Calculated properties

Compound	Case	Method	Remark	Transition level above valence band of amorphous Al2O3 (+2/+1) [eV]
oxygen interstitial close to the amorphous Al₂O₃/amorphous SiO₂ interface	2.0 Å into the amorphous Al2O3 from interface 1, bonded to 3 Al at charge +2, bonded to 4 Al at charge -2	TASK	one site in one model; one charge is only metastable; includes a wider rearrangement of the stack; the defect moves or rebonds away from this site; not converged with the cell's size; the same calculation in HSE06 missed its lab check	-1.64